{"compound": "GdO6RuSr2", "space_group": "C2/m", "system": "155Gd Mössbauer spectrum", "method": "r²SCAN", "δ(Gd) relative to the SmPd3 source [mm/s]": 0.43, "quadrupolar coupling constant at the Gd nucleus [mm/s]": -2.50, "Vzz at the Gd nucleus [×10²¹ V/m²]": -5.68, "EFG asymmetry parameter η at the Gd site": 0.35}
{"compound": "AlHf3N", "space_group": "Cmcm", "method": "r²SCAN", "remark": "metallic, and in good metals electrons carry most of the heat", "electronic thermal conductivity from the Wiedemann–Franz law at 300 K [W/m·K]": 24, "K/G": 1.52, "speed of longitudinal sound waves [km/s]": 5.15, "transverse acoustic velocity [km/s]": 3.05, "average speed of sound [km/s]": 3.38, "Debye temp. [K]": 394, "κph,min [W/m·K]": 0.96}
{"compound": "Cs2Li2PaS4", "space_group": "C2/m", "method": "HSE06", "computed bandgap [eV]": 2.1}
{"compound": "Cl2Cu2O6SrTe2", "space_group": "P21", "method": "r²SCAN", "magnetic moment [μB/atom]": 0.0}
{"compound": "C20H32MnN6O12", "space_group": "P-1", "method": "r2SCAN+rVV10", "E_hull [meV/atom]": 133, "E_coh per atom [eV per atom]": 4.67, "calculated density [g/cm3]": 1.58}
{"compound": "IrNiTa2", "space_group": "P4/mmm", "method": "r²SCAN", "minimum Ta–Ir interatomic distance [Å]": 2.76, "minimum Ta–Ni interatomic distance [Å]": 2.76}
{"compound": "AgPd4Pt15", "space_group": "P4/mmm", "method": "r²SCAN", "computed band gap including spin-orbit coupling [eV]": 0.00}
{"compound": "Au2In2Mg5Rh", "space_group": "P4/mbm", "method": "r²SCAN", "E_form [eV per atom]": -0.4}
{"compound": "FeMn3O24P6", "space_group": "R3", "method": "r2SCAN+U", "calculated density [g/cm3]": 3.23}
{"compound": "Ba6Pt2S", "space_group": "R-3", "method": "r²SCAN", "remark": "metallic, and in good metals electrons carry most of the heat", "K/G": 2.08, "speed of longitudinal sound waves [km/s]": 2.30, "transverse acoustic velocity [km/s]": 1.24, "average speed of sound [km/s]": 1.39, "Debye temp. [K]": 115, "κph,min [W/m·K]": 0.21}
{"compound": "HfNi2Sb2Zn", "space_group": "I-42d", "method": "r²SCAN", "density of states at the Fermi energy including spin-orbit interaction [per eV per atom]": 0.04}
{"compound": "BiSn3Ti12", "space_group": "Pmmm", "method": "r²SCAN", "volume [Å³/atom]": 18}
{"compound": "MgPu2Rb2S6", "space_group": "C2/m", "method": "r2SCAN+rVV10", "magnetic moment [μB/atom]": 0.7}
{"compound": "GeTiV", "space_group": "I4/mmm", "method": "r²SCAN", "Im ε_inter at ħω = 0.5 eV": 51, "Im ε_inter at ħω = 0.75 eV": 40, "Im ε_inter at ħω = 1 eV": 38, "Im ε_inter at ħω = 1.25 eV": 32, "Im ε_inter at ħω = 1.5 eV": 30, "Im ε_inter at ħω = 2 eV": 21}
{"compound": "Ce2N6NpZr", "space_group": "P21/c", "method": "r²SCAN", "E_form [eV per atom]": -1.6}
{"compound": "rock-salt americium phosphide", "method": "r²SCAN", "remark": "metallic, and in good metals electrons carry most of the heat", "K/G": 1.45, "speed of longitudinal sound waves [km/s]": 3.77, "transverse acoustic velocity [km/s]": 2.26, "average speed of sound [km/s]": 2.50, "Debye temp. [K]": 257, "κph,min [W/m·K]": 0.55}